First-principles data

With r2SCAN meta-GGA, we obtain for the Lomer edge dislocation in germanium [#227] (Burgers vector 1/2⟨110⟩, line along ⟨110⟩, glide plane (001), core structure: 5/7 ring, dipole array with cores 20 Å apart) (remark: not checked against measurements; the crystal between the cell's cores is strongly sheared) an elastic energy prefactor Kb²/(4π) of the dislocation line of 0.581 eV/Å and a volume change per unit length of dislocation of 4.1 Å³/Å.